DFT results

[LDA] Sc2ZrAs2Se2 (space group Pmmm, no. 47): calculated electronic band gap = 0.00 eV